Simulation summary

compound & theory & remark & clamped-ion interfacial 1/C [m²/F] & interface contribution to EOT (frozen ions) [Å] \\
\hline
hafnium oxide (100) (Pca2_1)/cubic zirconium nitride (100) stack & r2SCAN+rVV10 & an idealized interface; this method failed its lab check & 0.2 & 0.1 \\
tetragonal hafnium silicate (110)/cubic titanium nitride (100) stack & r2SCAN+rVV10 & an idealized interface; this method failed its lab check & -0.7 & -0.3 \\
Fm-3m BaF2(111) on Im-3m Ta(110) & r2SCAN+rVV10 & an idealized interface; this method failed its lab check & -2.9 & -1.0 \\
tetragonal tellurium dioxide (110)/cubic cobalt disilicide (111) stack, which rearranged & r2SCAN+rVV10 & an idealized interface; this method failed its lab check & 2.5 & 0.9 \\